Simulation summary

PtSiSb (Pbca, #61), tellurium dopant on an antimony site / r2SCAN with HSE06 band edges / transition level above valence band (+1/0): 0.38 eV / transition level below conduction band (+1/0): 0.01 eV
beta-silicon nitride, silicon vacancy defect adjacent to the oxygen interstitial / r2SCAN (remark: v_Si–O_i(-4) may not be converged; the host may rearrange around v_Si–O_i(-5); v_Si–O_i(-5) may not be converged; v_Si–O_i can rearrange into a lower defect) / transition level above valence band (-4/-5): 3.19 eV
Sr3Al2As4 (C2/c, #15), strontium vacancy defect, site 8f at 0.12 0.37 0.54 / r2SCAN+rVV10 with HSE06 band edges (remark: further charges may be stable) / transition level above valence band (-1/-2): 0.17 eV / transition level below conduction band (-1/-2): 1.61 eV
β-gallium(III) selenide, fluorine dopant on a selenium site, site 4a at 0.13 0.41 0.36 / HSE06 / transition level above valence band (+1/-1): 1.51 eV / transition level below conduction band (+1/-1): 0.60 eV